DFT results

According to G0W0@r²SCAN, Ba1 Cd1 S2 (Pnma, orthorhombic) has a computed excess of the least direct gap over the band gap by G0W0, before the exciton of 0.00 eV.